DFT results

Task: estimate the WC result for HfScAg8 (space group #83).
Answer: density of states within about 0.2 eV of the Fermi energy 0.242 states/eV per atom

Task: estimate the BEEF-vdW result for CaZnGa2Al (space group #119) ((001) plane strained biaxially by +3%).
Answer: density of states within about 0.2 eV of the Fermi energy 0.273 states/eV per atom and avg. in-plane stress (+ = tension) 2.912 GPa

Q: What does DFT-r2SCAN give for SrLaZn2Si2 (space group P-3m1) (remark: doubtful: the average over energy may be far from the value at the Fermi level itself, and can even change the other way)?
A: The density of states within about 0.2 eV of the Fermi energy is 0.368 states/eV per atom.

Q: What does rVV10 give for Co2WSi6 (space group #21)?
A: The density of states within about 0.2 eV of the Fermi energy is 0.739 states/eV per atom.

Q: What does rSCAN give for HfNbAsP (space group #187)?
A: The density of states within about 0.2 eV of the Fermi energy is 0.419 states/eV per atom.

Task: estimate the DFT (LDA) result for Si3C (space group #12) ((001) plane strained biaxially by -0.75%).
Answer: density of states within about 0.2 eV of the Fermi energy 0.246 states/eV per atom, strain energy per atom 0.596 meV atom⁻¹ and avg. in-plane stress (+ = tension) -0.914 GPa

Q: What does DFT-PBEsol give for Fe2Co3Pd (space group #99) (at the lattice parameters of Fe2Co3Ni)?
A: The density of states within about 0.2 eV of the Fermi energy is 1.149 states/eV per atom, the spin polarization near the Fermi level is -31.97 % and the largest atomic spin magnetic moment is 2.422 Bohr magnetons.

Task: estimate the DFT (LDA) result for HgPdAu6 (space group I4/mmm) (remark: doubtful).
Answer: density of states within about 0.2 eV of the Fermi energy 0.320 states/eV per atom

Task: estimate the DFT-r2SCAN result for CuPd (space group #187).
Answer: density of states within about 0.2 eV of the Fermi energy 0.449 states/eV per atom, average v_F 6.420 10⁵ m/s, arithmetic mean of the Voigt and Reuss shear moduli 55.57 GPa, aggregate Young's modulus Y (VRH) 150.6 GPa, c11 254.0 GPa and c12 136.3 GPa

Task: estimate the optB86b-vdW result for Ge3S2SeTe3 (space group #146).
Answer: density of states within about 0.2 eV of the Fermi energy 0.485 states/eV per atom

Task: estimate the DFT-HSE06 result for MoNi (space group Pmma).
Answer: density of states within about 0.2 eV of the Fermi energy 0.614 states/eV per atom

Q: What does DFT-HSE06 give for Sc3Zn2Ga (space group #164) (ε_biax = +1.6% in the (0001) plane, all other strains zero)?
A: The density of states within about 0.2 eV of the Fermi energy is 0.511 states/eV per atom, the strain energy per atom is 6.469 meV atom⁻¹ and the avg. in-plane stress (+ = tension) is 3.202 GPa.